First-principles data

Co13Pd (Cm, no. 8), neutral cobalt vacancy (V_Co) (site 7 of 13), Pd-rich case, periodic cell with 42 atoms by HSE06 hybrid DFT (remark: doubtful: it includes the strain energy of another functional's geometry) -> formation energy 0.35 eV
MgHf5Ir6 (001) (Immm, no. 71), 6.5 Å thick by DFT (PBEsol) (remark: doubtful) -> density of states within about 0.2 eV of the Fermi energy 0.697 states/eV per atom
BaPbSn2O6 (Pmm2, no. 25), strontium substituting for barium (Sr_Ba), 1-in-4 replacement by HSE06 hybrid DFT -> calculated largest energy gap near the Fermi level 2.802 eV, calculated energy of the lowest unoccupied state relative to the highest occupied state 2.802 eV
Ti6Pb2O (P-3m1, no. 164), bismuth substituting for lead (Bi_Pb), 1-in-6 replacement by r2SCAN meta-GGA -> a-axis lattice constant 5.981 angstrom, c-axis length 4.808 angstrom, average bond length at the dopant site (12 nearest neighbors) 2.998 angstrom, relative variation of the volume per atom 0.118 %
CoNi4Cu5 (C2/m), (110) surface, 10.1 Å film by r2SCAN meta-GGA -> calculated band-gap energy 0.00 eV
Ca6PdAu5 (C2/m), Sr substituting for Ca (next to 6 Au and 2 Pd), 1 in 18 by DFT (PBEsol) -> density of states within about 0.4 eV of the Fermi energy 0.557 states/eV per atom
CsAg2Br2Cl (Ama2, no. 40) by r2SCAN meta-GGA -> cell volume per atom 33.4 Å3/atom
Y2HfP3 (C2/m, no. 12) by r2SCAN meta-GGA -> cell volume per atom 20.9 Å3/atom
SrPtGa3 (100) (Cmcm, no. 63), 9.4 Å thick by MACE-MPA-0 (machine-learned potential) -> surface formation energy 0.93 J m-2
ZrSe (P4/nmm, no. 129) by HSEsol -> calculated band-gap energy 0.00 eV
MgRh2Al (110) (P4/mmm, no. 123), 10.6 Å thick by HSE06 hybrid DFT -> density of states within about 0.2 eV of the Fermi energy 0.288 states/eV per atom
ZrNiCuSi2 (I-4m2, no. 119) by SevenNet-l3i5 (machine-learned potential) (remark: without LO-TO splitting) -> maximum zone-center phonon frequency (no LO-TO splitting) 496 cm-1
P2Se (P21/m, no. 11), antimony substituting for selenium (Sb_Se), 1-in-8 replacement by r2SCAN+D3(BJ) -> total magnetic moment per cell 0.951 Bohr magnetons, max. atomic spin moment ms 0.235 Bohr magnetons
Ca2OsInO6 (P21/c, no. 14), neutral oxygen vacancy (V_O) (next to 1 Ca, 1 In and 1 Os), 40-atom supercell by CAM-B3LYP (remark: not the ground state) -> calculated largest energy gap near the Fermi level 4.742 eV, calculated energy of the lowest unoccupied state relative to the highest occupied state 4.742 eV, total magnetic moment per cell 12 Bohr magnetons, max. atomic spin moment ms 1.730 Bohr magnetons
Ca3SbBr3 (Pm-3m), neutral Sb-on-Br antisite, 28-atom cell, from the pure elements by r2SCAN meta-GGA -> formation energy 4.40 eV
Hf4Zr2C3O2 (C2, no. 5) by HSE06 hybrid DFT -> cell volume per atom 13.3 Å3/atom
LaRhGa (P4/nmm, no. 129), neutral rhodium-on-lanthanum antisite defect (Rh_La), 24-atom supercell, referenced to the pure elements by DFT (PBEsol) -> formation energy 2.36 eV
CdSnPAs (I212121, no. 24), germanium substituting for arsenic (Ge_As), 1-in-10 replacement by r2SCAN meta-GGA -> a-axis lattice constant 5.998 angstrom, unit cell dimension b 6.057 angstrom, c-axis length 11.83 angstrom, average bond length at the dopant site (4 nearest neighbors) 2.604 angstrom, relative variation of the volume per atom -0.005 %
FeCo7 (Fm-3m, no. 225), neutral iron vacancy (V_Fe), 32-atom supercell by TM -> density of states within about 0.4 eV of the Fermi energy 0.952 states/eV per atom, spin polarisation in the vicinity of the Fermi level -67.59 %, total magnetic moment per cell 56.36 Bohr magnetons, max. atomic spin moment ms 2.692 Bohr magnetons
AgRhAl4Cu4 (P4/m, no. 83) by HSE06 hybrid DFT -> calculated band-gap energy 0.00 eV
MnBiAsO5 (P-1, no. 2) by DFT (PBEsol) -> max. atomic spin moment ms 4.176 Bohr magnetons
CoPtNi6 (P-6m2), neutral Ni vacancy (site 1 of 2), 24-atom cell, from the pure elements by r2SCAN meta-GGA -> formation energy 1.17 eV
HfCrN (100) (P4/nmm, no. 129), 9.3 Å thick by DFT-LDA (remark: doubtful) -> net spin moment 0.13 μ_B/atom
TiRhAs (Pnma, no. 62), scandium substituting for titanium (Sc_Ti), 1-in-8 replacement by HSE06 hybrid DFT (remark: doubtful: it includes the strain energy of another functional's geometry) -> substitution energy -0.59 eV
Ba2TiRuO6 (P4/mmm), neutral O vacancy (next to 1 Ru and 1 Ti), 40-atom cell by HSE06 hybrid DFT -> density of states within about 0.4 eV of the Fermi energy 0.255 states/eV per atom
Mg2Pb3S5 (C2/m, no. 12) by DFT (PBEsol) -> calculated energy of the lowest unoccupied state relative to the highest occupied state 0.183 eV, calculated largest energy gap near the Fermi level 0.281 eV
InGaBAs3 (Imm2, no. 44), cadmium substituting for indium (Cd_In), 1-in-5 replacement by r2SCAN+rVV10 (remark: doubtful: it includes the strain energy of another functional's geometry) -> substitution energy 0.50 eV
Ge2PtS2Te2, neutral Ge-on-Pt antisite in a sheet, 35-atom cell by r2SCAN+D3(BJ)-ATM -> E_vac − E_CBM 5.16 eV
ordered GaTe0.5S0.5 (P-3m1, no. 164), 2D form, 4L by rev-vdW-DF2 -> calculated band-gap energy 0.60 eV
InBi2 (P6/mmm, no. 191) by r2SCAN meta-GGA (remark: doubtful: the k-mesh, or the interpolation on it, may be too coarse) -> a-axis lattice constant 5.735 angstrom, c-axis length 3.297 angstrom
Na2MgSnSe4 (100) (I-4, no. 82), 17.2 Å thick by HISS -> calculated band-gap energy 2.97 eV
Hf3Ta2S3Se7 (P3m1, no. 156), iodine substituting for selenium (I_Se) (site 4 of 7), 1-in-21 replacement by rVV10 -> substitution energy 0.28 eV